Relaxed structures from a DFT study of Pd on Si's site at the 90° Shockley partial in Si (Fd-3m)

They can include metastable forms and reference structures, such as a clean host or a free molecule. Learned potentials proposed many of the starting structures, and made any amorphous part.

The defect in the dipole's cell (PdSi575, charge -1, net moment 1 μB), relaxed in r2SCAN:
576
Lattice="18.8602 -18.9094 0.0129 21.0645 18.9094 -0.0214 0 0 15.3992" pbc="T T T"
Si 19.636 -16.15 0.011
Si 21.825 -15.349 0.015
Si 15.062 -13.004 0.008
Si 21.736 -12.991 0.012
Si 17.284 -12.207 0.013
Si 23.921 -12.161 0.013
Si 10.547 -9.871 0.013
Si 17.259 -9.842 0.011
Si 23.899 -9.819 0.011
Si 19.485 -9.055 0.012
Si 19.519 -6.695 0.015
Si 26.13 -6.698 0.008
Si 8.26 -5.884 0.007
Si 15.071 -5.898 0.006
Si 21.746 -5.904 0.013
Si 28.344 -5.935 0.033
Si 28.392 -3.594 0.049
Si 15.172 -3.531 0.007
Si 21.853 -3.546 0.019
Si 3.677 -2.757 0.013
Si 17.447 -2.757 0.009
Si 24.085 -2.756 0.015
Si 17.75 -0.408 0.018
Si 1.076 0.396 0.015
Si 19.991 0.395 0.003
Si 20.268 2.745 0.012
Si 27.002 2.706 0.002
Si 33.994 2.693 -0.001
Si 7.34 2.792 0
Si 13.747 2.894 0.018
Si 29.314 3.422 0.047
Si 22.518 3.54 0.013
Si 36.207 3.539 -0.006
Si 15.957 3.604 0.009
Si 29.355 5.82 0.02
Si 16.017 5.94 0.008
Si 22.623 5.899 0.008
Si 31.602 6.636 -0.006
Si 18.229 6.709 0.005
Si 24.867 6.676 0.011
Si 24.895 9.043 0.003
Si 11.641 9.068 -0.012
Si 18.248 9.056 0.001
Si 13.843 9.841 0.013
Si 20.456 9.849 -0.003
Si 27.131 9.825 0.009
Si 13.813 12.179 0.032
Si 20.419 12.205 -0.011
Si 27.104 12.202 -0.004
Si 22.629 12.994 -0.01
Si 22.532 15.353 -0.016
Si 30.597 -2.841 0.137
Si 3.343 -0.398 0.072
Si 7.629 0.428 0.069
Si 13.353 0.612 0.265
Si 31.109 -0.604 0.715
Si 11.138 0.616 1.256
Si 33.325 -0.603 1.665
Si 11.722 -3.424 1.806
Si 10.58 2.868 1.76
Si 16.315 -16.149 1.928
Si 18.517 -15.348 1.936
Si 18.418 -12.991 1.934
Si 25.023 -12.96 1.923
Si 13.891 -12.259 1.933
Si 20.626 -12.2 1.935
Si 13.891 -9.865 1.927
Si 20.596 -9.844 1.934
Si 27.187 -9.82 1.91
Si 16.131 -9.065 1.938
Si 29.406 -9.099 1.929
Si 9.431 -9.042 1.94
Si 22.804 -9.043 1.937
Si 29.402 -6.781 1.938
Si 16.167 -6.688 1.942
Si 22.833 -6.693 1.938
Si 9.436 -6.637 1.928
Si 18.414 -5.909 1.941
Si 25.048 -5.911 1.933
Si 11.688 -5.824 1.868
Si 25.137 -3.56 1.941
Si 4.832 -3.535 1.942
Si 18.52 -3.545 1.947
Si 33.744 -2.895 1.919
Si 20.77 -2.753 1.941
Si 14.061 -2.701 1.911
Si 21.033 -0.4 1.939
Si 27.578 -0.428 1.946
Si 23.293 0.394 1.908
Si 37.684 0.397 1.875
Si 23.615 2.742 1.938
Si 4.073 2.76 1.929
Si 16.973 2.754 1.94
Si 32.722 3.378 1.922
Si 19.2 3.544 1.939
Si 25.904 3.503 1.944
Si 6.225 3.607 1.904
Si 12.714 3.73 1.923
Si 32.716 5.795 1.916
Si 19.301 5.899 1.931
Si 25.985 5.875 1.936
Si 12.736 6.038 1.93
Si 14.95 6.741 1.931
Si 21.526 6.695 1.932
Si 8.342 6.767 1.864
Si 28.267 9.029 1.936
Si 14.951 9.071 1.933
Si 21.557 9.056 1.925
Si 17.152 9.847 1.925
Si 23.782 9.845 1.925
Si 17.114 12.19 1.916
Si 23.755 12.21 1.919
Si 19.305 12.989 1.913
Si 25.979 13.008 1.921
Si 19.204 15.341 1.898
Si 21.39 16.143 1.904
Si 21.063 18.501 1.902
Si 31.593 -6.012 2.009
Si 27.351 -2.788 1.968
Si 7.057 -2.706 1.953
Si 14.536 -0.372 2.012
Si 4.476 0.413 1.993
Si 16.756 0.4 1.967
Si 30.37 2.643 2.031
Si 28.249 6.63 1.959
Si 31.572 -3.688 2.062
Si 6.79 -0.339 2.103
Si 29.773 0.342 2.348
Si 11.238 -0.341 3.465
Si 34.279 0.34 3.651
Si 9.468 3.683 3.696
Si 26.088 -9.07 3.842
Si 12.776 -9.032 3.844
Si 12.794 -6.632 3.824
Si 10.661 -2.648 3.754
Si 36.578 -0.416 3.766
Si 1.091 0.402 3.827
Si 26.509 0.369 3.841
Si 33.987 2.703 3.816
Si 13.689 2.784 3.83
Si 36.208 3.532 3.826
Si 9.45 6.007 3.765
Si 18.238 9.036 3.847
Si 24.909 9.063 3.85
Si 20.446 9.837 3.849
Si 20.411 12.194 3.84
Si 27.145 12.254 3.843
Si 22.619 12.985 3.84
Si 22.515 15.342 3.83
Si 18.109 16.145 3.826
Si 19.643 -16.147 3.86
Si 21.829 -15.344 3.866
Si 15.063 -13.011 3.852
Si 21.732 -12.993 3.86
Si 17.286 -12.214 3.858
Si 23.924 -12.195 3.858
Si 10.548 -9.872 3.86
Si 23.889 -9.852 3.858
Si 17.262 -9.849 3.858
Si 19.487 -9.061 3.859
Si 19.522 -6.701 3.861
Si 26.092 -6.743 3.856
Si 28.307 -6.041 3.858
Si 15.055 -5.87 3.865
Si 21.746 -5.905 3.862
Si 8.322 -5.803 3.861
Si 28.325 -3.734 3.87
Si 21.85 -3.55 3.863
Si 34.819 -3.614 3.864
Si 15.13 -3.493 3.873
Si 8.31 -3.388 3.852
Si 3.652 -2.766 3.857
Si 24.075 -2.76 3.864
Si 17.424 -2.743 3.874
Si 3.326 -0.406 3.859
Si 17.723 -0.394 3.934
Si 24.292 -0.405 3.857
Si 13.437 0.426 3.905
Si 19.991 0.397 3.896
Si 20.274 2.748 3.867
Si 26.984 2.7 3.897
Si 7.294 2.892 3.855
Si 22.524 3.542 3.863
Si 15.907 3.553 3.86
Si 29.354 5.825 3.914
Si 15.995 5.905 3.856
Si 22.629 5.906 3.856
Si 31.607 6.634 3.85
Si 18.212 6.686 3.854
Si 24.875 6.689 3.857
Si 11.644 6.77 3.853
Si 11.64 9.089 3.86
Si 13.859 9.811 3.87
Si 27.15 9.862 3.853
Si 13.845 12.131 3.893
Si 16.021 12.954 3.852
Si 30.462 -2.876 4
Si 29.321 3.428 3.978
Si 7.701 0.602 4.122
Si 29.894 -0.63 4.527
Si 9.906 0.607 5.124
Si 27.703 -0.616 5.577
Si 10.445 2.851 5.629
Si 11.713 -3.433 5.74
Si 33.44 -0.429 5.672
Si 37.704 0.397 5.688
Si 8.355 6.747 5.716
Si 21.104 18.51 5.732
Si 16.3 -16.154 5.776
Si 18.506 -15.357 5.785
Si 18.412 -12.998 5.786
Si 25.021 -12.945 5.797
Si 13.941 -12.206 5.778
Si 20.621 -12.208 5.787
Si 20.588 -9.852 5.788
Si 13.916 -9.831 5.768
Si 27.194 -9.829 5.763
Si 22.795 -9.059 5.783
Si 29.4 -9.067 5.794
Si 9.43 -9.047 5.787
Si 16.151 -9.048 5.781
Si 16.183 -6.68 5.78
Si 22.818 -6.713 5.788
Si 29.398 -6.746 5.803
Si 9.435 -6.645 5.784
Si 31.606 -6.014 5.823
Si 18.428 -5.905 5.786
Si 25.029 -5.943 5.783
Si 11.682 -5.831 5.763
Si 4.815 -3.55 5.775
Si 25.091 -3.608 5.792
Si 18.536 -3.546 5.788
Si 27.301 -2.901 5.781
Si 20.786 -2.751 5.792
Si 33.704 -2.796 5.763
Si 7.025 -2.708 5.768
Si 14.022 -2.695 5.822
Si 21.072 -0.402 5.81
Si 4.308 0.406 5.815
Si 23.311 0.401 5.806
Si 4.075 2.771 5.779
Si 16.958 2.75 5.791
Si 23.607 2.751 5.796
Si 19.194 3.538 5.789
Si 25.881 3.526 5.803
Si 32.861 3.508 5.776
Si 6.233 3.629 5.799
Si 12.659 3.583 5.757
Si 12.703 5.929 5.766
Si 19.298 5.897 5.782
Si 25.976 5.893 5.789
Si 32.785 5.881 5.769
Si 14.918 6.691 5.783
Si 21.526 6.688 5.783
Si 28.23 6.667 5.81
Si 14.94 9.029 5.792
Si 21.555 9.049 5.775
Si 28.258 9.052 5.785
Si 17.146 9.814 5.773
Si 23.78 9.836 5.776
Si 17.123 12.155 5.763
Si 23.748 12.201 5.766
Si 19.306 12.986 5.764
Si 25.97 12.995 5.766
Si 19.217 15.344 5.754
Si 21.403 16.146 5.758
Si 31.582 -3.695 5.86
Si 6.521 -0.374 5.88
Si 16.598 0.407 5.86
Si 30.638 2.682 5.876
Si 14.273 -0.334 5.954
Si 31.262 0.375 6.098
Si 9.812 -0.373 7.31
Si 10.408 -2.681 7.596
Si 36.73 -0.409 7.643
Si 26.803 0.325 7.604
Si 34.526 0.372 7.573
Si 9.464 3.676 7.589
Si 9.441 6 7.644
Si 19.636 -16.15 7.714
Si 21.825 -15.349 7.716
Si 15.072 -12.995 7.709
Si 21.736 -12.991 7.713
Si 17.293 -12.201 7.713
Si 23.921 -12.161 7.713
Si 10.55 -9.866 7.713
Si 17.264 -9.836 7.712
Si 23.899 -9.819 7.711
Si 12.786 -9.052 7.695
Si 19.489 -9.051 7.713
Si 26.106 -9.037 7.688
Si 12.817 -6.666 7.674
Si 19.524 -6.69 7.716
Si 26.13 -6.698 7.706
Si 8.259 -5.883 7.707
Si 15.073 -5.895 7.708
Si 21.752 -5.899 7.716
Si 28.343 -5.933 7.724
Si 28.392 -3.59 7.735
Si 34.81 -3.634 7.665
Si 8.184 -3.51 7.696
Si 15.174 -3.529 7.709
Si 21.861 -3.539 7.72
Si 3.677 -2.757 7.716
Si 17.45 -2.755 7.714
Si 24.096 -2.749 7.717
Si 17.756 -0.406 7.728
Si 24.477 -0.408 7.671
Si 1.072 0.396 7.726
Si 20.002 0.394 7.724
Si 20.27 2.745 7.718
Si 27.039 2.689 7.686
Si 34.019 2.706 7.702
Si 7.338 2.791 7.7
Si 13.746 2.894 7.72
Si 29.349 3.427 7.746
Si 22.521 3.538 7.724
Si 36.225 3.549 7.694
Si 15.955 3.605 7.713
Si 29.365 5.823 7.716
Si 16.016 5.941 7.712
Si 22.623 5.898 7.713
Si 31.61 6.643 7.694
Si 11.645 6.744 7.685
Si 18.228 6.71 7.707
Si 24.868 6.675 7.717
Si 24.894 9.043 7.706
Si 11.641 9.068 7.694
Si 18.248 9.056 7.704
Si 13.852 9.819 7.715
Si 20.456 9.85 7.699
Si 27.129 9.83 7.712
Si 13.831 12.148 7.738
Si 20.42 12.206 7.692
Si 27.102 12.205 7.697
Si 16.022 12.94 7.676
Si 22.629 12.996 7.693
Si 22.533 15.355 7.687
Si 18.105 16.135 7.673
Si 30.613 -2.877 7.815
Si 3.341 -0.398 7.778
Si 7.626 0.428 7.769
Si 13.351 0.612 7.967
Si 31.174 -0.629 8.232
Si 11.135 0.616 8.956
Si 33.339 -0.614 9.314
Si 11.722 -3.424 9.506
Si 10.579 2.868 9.461
Si 16.315 -16.149 9.636
Si 18.517 -15.347 9.64
Si 18.419 -12.99 9.637
Si 25.024 -12.957 9.624
Si 13.899 -12.251 9.632
Si 20.627 -12.198 9.637
Si 13.897 -9.859 9.627
Si 20.598 -9.842 9.635
Si 27.187 -9.815 9.611
Si 16.135 -9.06 9.639
Si 29.402 -9.083 9.631
Si 9.432 -9.042 9.64
Si 22.806 -9.04 9.638
Si 29.399 -6.76 9.643
Si 16.172 -6.684 9.643
Si 22.841 -6.691 9.639
Si 9.436 -6.638 9.627
Si 18.42 -5.905 9.643
Si 25.055 -5.904 9.633
Si 11.688 -5.824 9.568
Si 25.154 -3.554 9.64
Si 4.832 -3.534 9.645
Si 18.53 -3.541 9.649
Si 33.746 -2.901 9.601
Si 14.06 -2.701 9.611
Si 20.785 -2.75 9.647
Si 21.088 -0.4 9.644
Si 27.711 -0.441 9.634
Si 23.378 0.381 9.618
Si 37.684 0.398 9.612
Si 23.641 2.735 9.637
Si 4.073 2.761 9.631
Si 16.972 2.756 9.642
Si 32.738 3.394 9.616
Si 19.199 3.545 9.642
Si 25.934 3.481 9.64
Si 6.225 3.609 9.604
Si 12.713 3.731 9.624
Si 32.727 5.804 9.614
Si 19.3 5.901 9.633
Si 25.997 5.86 9.63
Si 12.735 6.039 9.632
Si 14.95 6.742 9.636
Si 21.525 6.696 9.634
Si 8.342 6.771 9.564
Si 28.268 9.027 9.633
Si 14.951 9.07 9.643
Si 21.556 9.056 9.627
Si 17.152 9.849 9.627
Si 23.782 9.845 9.627
Si 17.113 12.192 9.62
Si 23.754 12.211 9.621
Si 19.305 12.99 9.617
Si 25.978 13.008 9.623
Si 19.204 15.341 9.605
Si 21.39 16.144 9.61
Si 21.063 18.502 9.623
Si 31.599 -6.018 9.694
Si 27.367 -2.78 9.661
Si 7.056 -2.706 9.654
Si 14.534 -0.373 9.713
Si 4.474 0.414 9.697
Si 16.753 0.401 9.67
Si 30.42 2.616 9.71
Si 28.256 6.628 9.655
Si 31.575 -3.699 9.761
Si 6.789 -0.339 9.805
Si 29.957 0.271 9.937
Si 11.236 -0.342 11.164
Si 34.182 0.316 11.37
Si 9.468 3.685 11.396
Si 26.096 -9.05 11.542
Si 12.777 -9.031 11.544
Si 12.795 -6.632 11.524
Si 10.66 -2.649 11.454
Si 36.518 -0.42 11.478
Si 1.093 0.404 11.54
Si 33.966 2.69 11.521
Si 13.688 2.783 11.53
Si 36.192 3.522 11.529
Si 9.45 6.01 11.465
Si 31.61 6.635 11.546
Si 24.882 6.68 11.549
Si 18.236 9.039 11.548
Si 24.913 9.057 11.546
Si 20.41 12.195 11.542
Si 27.147 12.25 11.543
Si 22.618 12.985 11.542
Si 22.514 15.342 11.534
Si 18.095 16.148 11.527
Si 19.643 -16.146 11.564
Si 21.83 -15.341 11.567
Si 15.056 -13.019 11.554
Si 21.735 -12.989 11.562
Si 17.28 -12.218 11.559
Si 23.927 -12.187 11.558
Si 10.55 -9.873 11.559
Si 17.261 -9.852 11.559
Si 23.897 -9.842 11.558
Si 19.487 -9.062 11.56
Si 19.527 -6.701 11.561
Si 26.111 -6.718 11.557
Si 28.32 -5.979 11.562
Si 15.056 -5.87 11.565
Si 21.752 -5.904 11.563
Si 8.323 -5.805 11.561
Si 28.378 -3.654 11.576
Si 34.805 -3.609 11.562
Si 15.132 -3.493 11.572
Si 21.868 -3.549 11.565
Si 8.311 -3.389 11.552
Si 3.651 -2.766 11.56
Si 24.1 -2.76 11.569
Si 17.426 -2.743 11.572
Si 30.503 -2.736 11.62
Si 3.327 -0.406 11.566
Si 17.732 -0.394 11.628
Si 24.403 -0.416 11.573
Si 26.677 0.339 11.59
Si 13.434 0.425 11.604
Si 20.005 0.395 11.584
Si 20.281 2.746 11.563
Si 27.024 2.687 11.596
Si 7.295 2.894 11.555
Si 22.533 3.537 11.556
Si 15.905 3.554 11.561
Si 29.368 5.81 11.599
Si 15.994 5.907 11.56
Si 22.634 5.901 11.553
Si 18.21 6.688 11.555
Si 11.642 6.777 11.553
Si 11.636 9.097 11.559
Si 13.852 9.826 11.575
Si 20.445 9.838 11.55
Si 27.153 9.857 11.552
Si 13.831 12.151 11.599
Si 16.012 12.959 11.552
Si 29.344 3.408 11.655
Si 7.704 0.603 11.821
Pd 29.736 -0.53 12.165
Si 9.908 0.608 12.824
Si 10.446 2.852 13.328
Si 11.713 -3.435 13.439
Si 33.252 -0.463 13.377
Si 37.671 0.39 13.387
Si 8.356 6.753 13.415
Si 21.084 18.509 13.433
Si 16.288 -16.159 13.477
Si 18.498 -15.36 13.486
Si 18.409 -13 13.486
Si 25.023 -12.942 13.496
Si 13.925 -12.22 13.478
Si 20.618 -12.208 13.487
Si 20.588 -9.852 13.487
Si 13.91 -9.84 13.468
Si 27.194 -9.823 13.461
Si 9.431 -9.05 13.485
Si 16.145 -9.054 13.48
Si 22.797 -9.057 13.483
Si 29.398 -9.054 13.492
Si 16.181 -6.685 13.479
Si 22.825 -6.71 13.489
Si 29.392 -6.73 13.499
Si 9.435 -6.648 13.483
Si 31.583 -5.957 13.518
Si 18.426 -5.908 13.484
Si 25.036 -5.933 13.485
Si 11.682 -5.833 13.462
Si 4.817 -3.552 13.475
Si 25.119 -3.597 13.5
Si 31.538 -3.62 13.526
Si 18.538 -3.549 13.484
Si 27.327 -2.853 13.506
Si 20.789 -2.752 13.486
Si 33.686 -2.797 13.465
Si 7.026 -2.709 13.467
Si 14.021 -2.696 13.52
Si 27.777 -0.564 13.488
Si 21.083 -0.403 13.496
Si 4.316 0.408 13.515
Si 23.326 0.396 13.481
Si 16.96 2.749 13.487
Si 23.613 2.747 13.489
Si 4.078 2.773 13.479
Si 19.196 3.538 13.482
Si 25.887 3.522 13.488
Si 32.824 3.478 13.478
Si 6.235 3.632 13.499
Si 12.66 3.585 13.456
Si 12.703 5.93 13.463
Si 19.299 5.897 13.479
Si 25.979 5.887 13.484
Si 32.767 5.861 13.468
Si 14.916 6.698 13.484
Si 21.527 6.687 13.477
Si 28.237 6.653 13.498
Si 14.934 9.039 13.494
Si 21.556 9.048 13.472
Si 28.262 9.041 13.482
Si 17.142 9.819 13.473
Si 23.782 9.833 13.472
Si 17.115 12.161 13.464
Si 23.75 12.198 13.464
Si 19.3 12.988 13.464
Si 25.971 12.992 13.466
Si 19.206 15.346 13.453
Si 21.395 16.146 13.458
Si 6.526 -0.374 13.58
Si 14.272 -0.334 13.649
Si 16.596 0.406 13.551
Si 30.588 2.635 13.579
Si 31.009 0.298 13.91
Si 9.815 -0.372 15.01
Si 34.43 0.35 15.246
Si 10.409 -2.681 15.295
Si 36.665 -0.415 15.326
Si 9.465 3.677 15.287
Si 9.442 6.001 15.341
Si 12.782 -9.056 15.394
Si 26.106 -9.037 15.389
Si 12.815 -6.67 15.373
Si 34.793 -3.631 15.368
Si 8.186 -3.51 15.395
Si 24.405 -0.41 15.39
Si 26.689 0.356 15.352
Si 11.646 6.745 15.382
Si 16.013 12.945 15.378
Si 18.089 16.136 15.372
